{"compound": "cyclic CH₂CHCHCHCHCH adsorbed on the Rh(111) surface", "method": "optB88-vdW//rev-vdW-DF2", "remark": "the same calculation in rev-vdW-DF2 missed its lab check", "energy of formation from CH₄(g) and H₂(g) [eV]": 4.14}
{"compound": "substitutional fluorine impurity (F_O) in an amorphous oxide of In and Zn in the atomic ratio 2:1", "system": "mean over 6 sites with 3 In around the defect's anion, Fermi level at the conduction band minimum, against ½F2 and ½O2", "method": "hybrid DFT (HSE06)", "remark": "a learned potential made the glass; not checked against measurements; some sites trap no further electrons", "charged-state formation energy (q = +1) [eV]": -1.80}
{"compound": "PF2 adsorbed on Al/Ir-terminated IrAl(110)", "method": "RPBE//rev-vdW-DF2", "remark": "the same calculation in rev-vdW-DF2 missed its lab check", "E_form (ref. HF(g), PH₃(g), H₂(g)) [eV]": -2.13}
{"compound": "CH₃C(CH₂)CH₂* on Ru(0001)", "method": "rev-vdW-DF2", "remark": "this method missed its lab check", "energy of formation from CH₄(g) and H₂(g) [eV]": 1.96}
{"compound": "Mo(NH₂)Br₂ adsorbed on the Mo/N-terminated (001) surface of β-Mo₂N", "method": "optB88-vdW//rev-vdW-DF2", "remark": "the same calculation in rev-vdW-DF2 missed its lab check; some starts fell apart, so it may be short-lived", "E_form using solid Mo and HBr, NH₃ and H₂ gases as references [eV]": -4.18}
{"compound": "interstitial H near a-SiO₂ on a-InGaZnO₄, model 2", "system": "3.1 Å into the amorphous InGaZnO4 from interface 1, bonded to 1 O at charge +1, bonded to 1 Zn at charge -1, Fermi level at the VBM of amorphous InGaZnO4, against H2 molecules", "method": "HISS", "remark": "one site in one model; not checked against measurements", "ΔHf (q = +1) [eV]": -3.73}
{"compound": "Cl on O's site in amorphous Ga2O3", "system": "at an O site originally bonded to Ga at 1.86 Å, Ga at 1.86 Å, Ga at 1.89 Å, Fermi level at the conduction band minimum, against ½Cl2 and ½O2", "method": "HISS", "remark": "a learned potential made the glass; not checked against measurements; one site in one model; may include the glass's own relaxation; includes a lasting rearrangement of the glass", "charged-state formation energy (q = +1) [eV]": 4.38, "charged-state formation energy (q = -1) [eV]": 3.58}
{"compound": "Al(CH₃)/NiAl(110) adsorption system (Al/Ni-terminated, 6.4 CH/nm² preadsorbed)", "system": "0.94 nm² cell", "method": "RPBE//rev-vdW-DF2", "remark": "the same calculation in rev-vdW-DF2 missed its lab check on clean surfaces; the layer has a lower arrangement that the search missed", "formation energy (reference species: Al(s), CH₄(g), H₂(g)) [eV]": -0.24, "change in adsorption energy relative to the clean surface (positive = weaker binding) [eV]": -0.19}
{"compound": "F occupying the oxygen site in amorphous 3:1:1 In-Ga-Zn oxide", "system": "at an O site originally bonded to Ga at 1.86 Å, Zn at 2.06 Å, In at 2.34 Å, In at 2.48 Å, Fermi level at the conduction band minimum, against ½F2 and ½O2", "method": "DD-PBE0", "remark": "a learned potential made the glass; not checked against measurements; one site in one model", "charged-state formation energy (q = +1) [eV]": -1.38, "charged-state formation energy (q = -1) [eV]": 0.36}
{"compound": "one added water molecule (whole or as two hydroxyls) in amorphous In-Ga oxide (In:Ga = 1:2)", "system": "at a site beside a void where it rests at charge 0 as two hydroxyls, with O bonded to Ga at 1.92 Å, Ga at 2.12 Å, In at 2.48 Å, and O bonded to Ga at 1.98 Å, Ga at 1.98 Å, Fermi level at the conduction band minimum, against water vapour", "method": "HSE06 (relaxed in HSE06)", "remark": "a learned potential made the glass; not checked against measurements, and a related check on crystals missed; without dispersion; one site in one model", "charged-state formation energy (q = 0) [eV]": -0.92}
{"compound": "substitutional nitrogen impurity (N_O) in an amorphous oxide of Ga and Zn in the atomic ratio 2:1", "system": "at an O site originally bonded to Ga at 1.84 Å, Ga at 1.86 Å, Ga at 1.89 Å, Fermi level at the conduction band minimum, against ½N2 and ½O2", "method": "hybrid DFT (HSE06)", "remark": "a learned potential made the glass; not checked against measurements, and a related check on crystals missed; one site in one model", "charged-state formation energy (q = +1) [eV]": 6.04, "charged-state formation energy (q = -1) [eV]": 3.45}
{"compound": "interstitial molecular H₂ in amorphous InGaZnO₄ quenched at 3 K/ps", "system": "mean over sites beside voids, Fermi level at the conduction band minimum, against H2 gas", "method": "DFT (r2SCAN)", "remark": "a learned potential made the glass; not checked against measurements", "energy of formation at charge 0 with H₂ remaining intact [eV]": 0.18}